O-site Cl dopant in amorphous InGaZnO (In/Ga/Zn = 1/4/1), at an O site originally bonded to Ga at 1.90 Å, Ga at 1.90 Å, Ga at 1.92 Å, Fermi level at the conduction band minimum, against ½Cl2 and ½O2 by HISS (remark: a learned potential made the glass; not checked against measurements; one site in one model; may include the glass's own relaxation; includes a lasting rearrangement of the glass) → formation energy (charge +1) 3.20 eV, formation energy (charge -1) 3.28 eV
aluminum nitride, phosphorus incorporated on the nitrogen sublattice, charge +3, spin 1/2, about C1 symmetry, nucleus: Al with 4 N at 1.87 to 2.01 Å, 3.06 Å from the atom with the most spin by DD-PBE0 on HSE06 geometries (remark: a lower, rearranged state exists) → quadrupole coupling eQVzz/h of ²⁷Al 10.8 MHz, net spin on the atom (in its Voronoi cell) 0.007 electrons
ordinary Zn–O bond in the vicinity of the interface of amorphous Al$_{2}$O$_{3}$ on amorphous InGa$_{3}$Zn$_{2}$O$_{8}$, 1.6 Å into the amorphous InGa3Zn2O8 from interface 1, total charge 0, reaction: Zn-O + H2 → Zn-H + H-O by HSE06 hybrid DFT (remark: one path at one site in one model; not checked against measurements) → energy of the initial state relative to the neutral site alone and H2 in the gas 0.93 eV, energy of the transition state relative to the neutral site alone and H2 in the gas 1.40 eV, energy of the final state relative to the neutral site alone and H2 in the gas 1.10 eV
clean Ge(100)-p(2×2) with buckled dimers, B atom (in BCl2; bonded to 2 Cl, and to Ge of the surface) of reacted BCl3 (split into BCl2 (on Ge) and Cl (on Ge)), coverage 0.78 per nm² by r2SCAN on r2SCAN+rVV10 geometries (remark: other products may be lower) → Bader charge of B (ground state) 1.29 e
one Cr adatom on free-standing graphene with an isolated C vacancy at a biaxial tensile strain of 4%, at the transition state for passing through by r2SCAN+rVV10 → distance from the sheet's mid-plane 0.00 Å, Bader charge of Cr 1.19 e, Hirshfeld moment of Cr 2.51 μB, net spin moment 2 μB, shortest Cr-C distance 1.79 Å, deformation energy of the sheet 0.57 eV
Sn replacing Ga near the interface of an amorphous HfO$_{2}$ layer on amorphous InGa$_{3}$Zn$_{2}$O$_{8}$, 6.3 Å into the amorphous InGa3Zn2O8 from interface 1 by HSE06 hybrid DFT (remark: one site in one model; shallow levels aren't counted) → stable charge across the gap of amorphous InGa3Zn2O8 1 e
threefold-coordinated Si atom (O_3≡Si•) near the interface of SiO$_{2}$ on Si(001) (model 2), 2.6 Å into the amorphous SiO2 from interface 1, total charge 0, reaction: among the atoms of Si• + HCl, a step that breaks H-Cl and Si-H and forms Si-H and Si-Cl by HSE06 hybrid DFT (remark: one path at one site in one model; a more direct path may be much lower; the dangling bond's spin starts on another atom; not checked against measurements) → forward barrier 1.24 eV, reverse barrier 0.81 eV
the aqueous cleavage of the Si-O bond of Si(OSiH3)2F-OSiH3 (a cluster model of SiO2) by F⁻ with NH4⁺, 3 further explicit waters, etchant at 1 mol/L, its parts already together, associative path by B3LYP-D4/C-PCM (remark: this method missed its lab check) → Gibbs energy rise at 25 °C (between the two points that set ωB97M-V's barrier) 94.6 kJ/mol
Tl_Pd in a-Pd$_{78}$Cu$_{6}$Si$_{16}$, mean over sites by RPBE on r2SCAN geometries (remark: not checked against measurements; a learned potential made the glass) → substitution energy (against bulk Tl and bulk Pd) 0.72 eV
monoclinic HZO (Pc), tantalum incorporated on the hafnium sublattice, polar orthorhombic phase, Hf and Zr in alternate (001) planes, charge +1, atom: Zr with 7 O at 2.08 to 2.26 Å, 3.7 Å from the defect by PBEsol ΔSCF on r2SCAN geometries (remark: such values missed their lab check, which had only other elements) → core-level Zr 3d binding-energy shift (relative to the perfect crystal) 0.22 eV
N dangling bond (backed by two Si) near the interface of Si$_{2}$N$_{2}$O on Si(001), 0.9 Å into the amorphous Si2N2O from interface 1, total charge 0, reaction: N• + H2 → N-H + H by r2SCAN meta-GGA (remark: one path at one site in one model; the released atom ends up bonded, not free; an end point may not be fully relaxed; more than one step, with one saddle converged; the path dips below its start; not checked against measurements) → forward barrier 1.05 eV
HCN* on Al/Ir-terminated IrAl(110) by rev-vdW-DF2 → shortest bond from adsorbate C to surface Ir 2.15 Å, shortest bond from adsorbate C to surface Al 2.44 Å, shortest bond from adsorbate N to surface Al 1.90 Å, shortest bond from adsorbate N to surface Ir 2.24 Å, C-H bond length within the adsorbate 1.10 Å, C-N bond length within the adsorbate 1.32 Å
gas-phase protonolysis TS for Co(CH$_{2}$CHCH$_{2}$)(CO)$_{3}$ + HCOOH → Co(HCOO)(CO)$_{3}$ + CH$_{3}$CHCH$_{2}$, triplet path by ωB97X-D3(BJ) → Co-C distance (breaking bond) 2.26 Å, Co-C Mayer bond order (breaking bond) 0.95, H-O distance (breaking bond) 1.16 Å, H-O Mayer bond order (breaking bond) 0.55, Co-O distance (forming bond) 2.26 Å, Co-O Mayer bond order (forming bond) 0.28
AlHI adsorbed on Al-terminated θ-CuAl2(001) by r2SCAN+rVV10//rev-vdW-DF2 (remark: the same calculation in rev-vdW-DF2 missed its lab check) → formation energy (against Al(s) and HI(g)) -1.77 eV
adsorbate-free Ru (0001) facet, surface Ru atom (bonded to 9 Ru, and to Ta of the adsorbate; level with the adsorbate-free surface's top heavy atom) beside intact adsorbed Ta(NMe2)5, coverage 0.99 per nm² by r2SCAN ΔSCF on r2SCAN+rVV10 geometries (remark: its lab check passed, but had no case like this; at best metastable, as a reacted form is lower) → core-level Ru 3d5/2 binding energy (from the Fermi level, calibrated to one measured line) 279.47 eV, core-level Ru 3d5/2 binding-energy shift (relative to the substrate's own line) -0.52 eV, initial-state part of the Ru 3d5/2 shift (relative to the substrate's own line) -0.51 eV, final-state (screening) part of the Ru 3d5/2 shift (relative to the substrate's own line) -0.01 eV
α-quartz silica (P3$_{2}$21), magnesium incorporated on the silicon sublattice next to nitrogen incorporated on the oxygen sublattice, charge +1, spin 1, about C1 symmetry, nucleus: O with 2 Si at 1.60 to 1.64 Å, 2.82 Å from the atom with the most spin by HSE06 hybrid DFT → net p spin on the atom (in its PAW sphere) 0.006 electrons